DFT results

DFT-PBE gives ordered Mg₀.₅Zn₁.₅CuO₃ (space group R3, no. 146) a volume of 12.2 Å³/atom.
DFT-PBEsol predicts that Ba₂FeNbO₆ (space group P4/mmm, no. 123) (+1.6% biaxial strain in the (001) plane) has a volume of 13.4 Å³/atom.